Computed values

otherwise clean germanium (001)-(2×1) surface, reaction In(CH3)2* → InCH3* + CH3* (decomposition of an adsorbed fragment; the group's CH3 moves to a surface Ge atom that is three or more bonds from its site, and its In atom bonds to a surface Ge atom that is two bonds from its site) at the two atoms of one dimer (Ge-In(CH3)2 and Ge-CH3), surface supercell of 2.56 nm² | HSE06-D3(BJ)//r2SCAN+rVV10 (remark: not checked against measurements; the reference surface relaxed to a lower form) | ΔE_rxn -0.65 eV | reaction energy into the product at the optimal site identified -1.04 eV
homogeneous gas reaction in which In(CH3)3 and BBr3 swap ligands to yield In(CH3)2Br and BBr2CH3 | PW6B95-D3(BJ)//ωB97X-D3(BJ) (remark: not checked against measurements) | enthalpy change from reactants to products at 298 K -132.2 kJ mol⁻¹
ZnGaInO4, O primary knock-on atom (PKA), layered, Ga/Zn ordering, b < a < c, PKA with 1 Ga and 3 In nearest neighbours, 182 atoms at 0 K, fired in the [-0.93 1 -0.13] direction, 51° from the closest bond, track passing 0.7 Å from the O atom 3.3 Å ahead | r2SCAN molecular dynamics (remark: this method missed its lab check in oxides; may be off, as a trajectory didn't conserve energy well) | E_d (any lasting lattice damage) 19.7 eV | E_d (Frenkel defect, not necessarily of the primary knock-on atom) 19.7 eV
H_i close to the Si(001)–HfSiO4 boundary, 0.1 Å into the amorphous HfSiO4 from interface 2, the lower (001) face of Si against HfSiO4, bonded to 2 Si at charge +1, bonded to 1 Si at charge -1 | DFT-r2SCAN (remark: one site in one model; shallow levels aren't counted) | stable charge state at the Si VBM 1 e | defect charge state with the Fermi level at the Si conduction band edge -1 e
(0001) face of beta-Si3N4 bearing 6.0 fluorine atoms and 6.0 NH groups per square nanometer, etch step (*N)SiF3 + H(g) → *N• + SiHF3(g) (H• breaking the last Si-N back bond, from the Si side; once the site has reacted with 2 HF), in-plane cell area of 1.50 nm² | RPBE//r2SCAN+rVV10 (remark: r2SCAN+rVV10 missed its lab check on barriers; a lower path may exist; semilocal DFT tends to lower or remove radicals' barriers) | activation energy E_a with respect to the adsorbed reactant state 0.40 eV | E_TS (relative to separated reactants) 0.48 eV | backward activation energy E_a,b (adsorbed products as reference) 0.68 eV | effective activation energy E_a,eff (largest rise from any state to any subsequent state, desorption included) 0.48 eV
bixbyite In2O3, vacancy–Mg defect pair (V_O–Mg_In), 6-fold O-coordinated In site, mean distance 2.19 Å, total magnetic moment 1 μB for q = +2 and 0 μB for q = +1, metastable configuration for q = +1 | DFT-HSE06 (remark: the host also self-traps holes; such barriers missed their lab check, and real ones can be far lower) | classical hole capture barrier at charge +1 from the configuration coordinate diagram 0.17 eV
4H-SiC, vacancy–Sc defect pair (V_C–Sc_Si), 4H crystal, complex on hexagonal (h) carbon and cubic (k) silicon sites, Q = -2, electron spin 1/2, roughly Cs geometry | DD-PBE0 on HSE06 geometries | total spin population on the C atoms 0.25 electrons | total spin population on the Sc atoms 0.21 electrons | total spin population on the Si atoms 0.54 electrons
OH-terminated m-ZrO2(-111) (4.5 bridging OH nm⁻²), Ti atom (in C6H18N3Ti; bonded to 3 N, and to 2 O of the surface) of the adsorbed product of the step O-H* + Ti(NMe2)4 → O-Ti(NMe2)3* + HNMe2, adsorbed at an areal density of 0.75/nm² | r2SCAN on r2SCAN+rVV10 geometries (remark: the product may have lower forms) | ground-state Bader charge of Ti 2.10 e | Bader charge on core-ionised Ti, counting the hole's positive charge 1.85 e | Bader electrons gained by the adsorbate upon core-hole creation (overestimates the charge transfer) 0.46
(10-10) α-quartz SiO2 bearing 7.6 vicinal OH groups per nm², etch step (*O)3Si(OH) + HF(g) → (*O)2SiF(OH) + *OH (HF breaking the Si-O back bond, with a neighbouring group of the surface as the proton's relay), in-plane cell area of 1.31 nm² | rev-vdW-DF2//r2SCAN+rVV10 (remark: r2SCAN+rVV10 missed its lab check on barriers) | activation energy E_a with respect to the adsorbed reactant state 2.16 eV | E_TS (relative to separated reactants) 1.53 eV | backward activation energy E_a,b 1.60 eV
monoclinic HfO2 (P21/c), C on O's site next to Nb on Hf's site, charge -2, spin 1/2, on the O site with 4 Hf at a mean 2.20 Å, about C1 symmetry, nucleus: Nb with 1 C at 1.99 Å and 6 O at 2.10 to 2.36 Å, part of the defect and with the most spin | r2SCAN on HSE06 geometries (remark: transition-metal guests' couplings missed their lab check; much of the isotropic part may be the PAW potential's error; the PAW potential put a test molecule's isotropic part far off; the orbital term is left out, and may be large; in a test radical the isotropic part was over 25% off the all-electron value) | isotropic HFCC of niobium-93 -331 MHz
the reaction HCl* → Cl* + H* on Si-terminated Mo3Si(110) precovered with 11.8 N per nm², 1.35 nm² cell | harmonic transition-state theory on optB88-vdW//rev-vdW-DF2 (remark: the same calculation in rev-vdW-DF2 missed its lab check on clean surfaces' barriers; the surface itself rearranges; the layer rearranges into a lower form than its reference; an adsorbed state may be short-lived; the layer has a lower arrangement that the search missed; counts from the reactant's rearranged layer; the top may be too high, as its layer is in a higher form than the reactant's; may include a further rebuilding of the surface; the barrier may be far too high, as the top wasn't joined to the reactant; no saddle, as the path falls straight to the products) | log10(k_1/s⁻¹), forward step, T = 200 °C 7.6 | log10(k_1/s⁻¹), forward step, T = 300 °C 8.5 | log10(k_1/s⁻¹), forward step, T = 400 °C 9.1
reaction Ru(C2H5)Cp(CO)2* → Ru(C2H5)Cp(CO)* + CO* on Ru(0001) precovered with 5.0 C2H5 per nm², A = 1.59 nm² | harmonic transition-state theory on r2SCAN+rVV10//rev-vdW-DF2 (remark: the same calculation in rev-vdW-DF2 missed its lab check on clean surfaces' barriers; the layer rearranges into a higher form than its reference, and a lower one may exist; the search may have missed a lower arrangement of the layer; any barrier to entering the layer is left out; may be too fast, as any rise to the separated fragments isn't counted) | base-10 logarithm of the reaction probability per incident gas molecule at 300 °C, if not blocked by the layer -0.1